compound	symmetry	functional	remark	highest-frequency Γ mode without LO–TO splitting [cm^-1]
cubic Ti5SiN8	F-43m	GGA-PBE	without LO-TO splitting	827